Simulation summary

1. β-magnesium molybdate, hydrogen in an interstitial position (H_i): derived from the study of a defect (r2SCAN, against HSE06's band edges), and from the study of self-trapping (r2SCAN, with the carrier's self-interaction removed) energy to replace an electron hole with H⁺ -1.41 eV
2. monoclinic Lu2O4 [C2/m, monoclinic]: derived from the study of a defect (r2SCAN, against HSE06's band edges), and from the study of self-trapping (r2SCAN, with the carrier's self-interaction removed) energy to replace an electron hole with H⁺ -0.42 eV